| Crystal | System | Theory | Remark | Result |
|---|---|---|---|---|
| amorphous Si₃N₄ with NH₂ and NH surface densities of 4.3 and 4.3 nm⁻², respectively | surface Si atom (bonded to 4 N; 3.6 Å below the adsorbate-free surface's top heavy atom) beside intact adsorbed Mo(NMe2)4, coverage 0.86 per nm² | r²SCAN+rVV10 | one small patch, and a learned potential made the glass; the surface is metastable, as it has a lower form; partly dissociated, with a bond stretched by over 18%; a bond of the surface opens | min. Si-N bond distance 1.73 Å; maximum bond distance r_max(Si–N) 1.77 Å |
| bare W(110) surface | Si atom (in C6H17N3Si; bonded to 3 N, and to 2 W of the surface) of reacted SiH(NMe2)3 (split into C6H18N3Si (on W) and H (on W)), coverage 0.88 per nm² | r²SCAN+rVV10 | other products may be lower | min. Si-N bond distance 1.73 Å; maximum bond distance r_max(Si–N) 1.92 Å; shortest Si–W bond length to the surface 2.61 Å; maximum Si–W bond distance to the substrate 2.69 Å; z − z(top heavy atom of the adsorbate-free surface) 2.2 Å |
| α-cristobalite SiO₂(101) with 4.9 Q³ silanols/nm² | Si atom (in C4H12N2Si; bonded to 2 N, and to O of the surface) of the adsorbed product of the step O-SiH(NMe2)2* + H → O-Si(NMe2)2* + H2 (earlier: SiH(NMe2)3 binds at O-H and loses NMe2 as HNMe2), coverage 0.61 per nm² | r²SCAN+rVV10 | the product may have lower forms | min. Si-N bond distance 1.71 Å; maximum bond distance r_max(Si–N) 1.77 Å; distance from adsorbate Si to the bonded surface O atom 1.63 Å; z − z(top heavy atom of the adsorbate-free surface) 1.6 Å |